rev-vdW-DF2 predicts that a single Ir impurity on a subsurface Co site 4.0 Å deep in ferromagnetic Co(0001) has an Ir z-coordinate relative to the top atoms of the clean slab (positive towards vacuum) of -3.93 Å, an Ir off-centering distance of 0.04 Å, an Ir–Co nearest-neighbour distance of 2.50 Å, a Bader charge on Ir of -0.59 e, a change in slab magnetic moment Δμ of -0.9 Bohr magnetons and a Δr_max (host atoms) of 0.08 Å.